## SbInS2Te (Imm2)
PBE results
remark: doubtful: the gap is so narrow that the bands may be inverted
conduction-band effective mass: 0.58 m_0

## Al2PAs (R3m)
PBE results
conduction-band effective mass: 0.33 m_0